{"formula": "alpha-gallium(III) nitride", "case": "B_Ga-Ca_Ga complex, charge 0, spin 1/2, about Cs symmetry, nucleus: Ga with 4 N at 1.93 to 1.96 Å, 1.96 Å from the atom with the most spin", "xc": "PBEsol on HSE06 geometries", "remark": "the isotropic part lacks core polarization", "isotropic ⁶⁹Ga hyperfine coupling a [MHz]": -78.0, "axial ⁶⁹Ga hyperfine coupling b (A∥ = a + 2b) [MHz]": 3.06}